First-principles data

Formula; Case; Functional; Remark; Angle between two O–W bonds at the central oxygen atom [°]
2H-WSe2; O substituting for Se paired with a W vacancy, 2H polytype, at the measured lattice, charge -2, C1 but nearly Cs symmetry, atom: the defect's O, with 2 W as neighbours; r2SCAN; the ground state's spin is unsure; 99